At the PBE+D3(BJ) level, CuSnO2 (space group P4mm) (uniaxial [100] strain of +1.5%) (remark: doubtful) shows a total energy per atom referenced to zero strain of 1.309 meV per atom.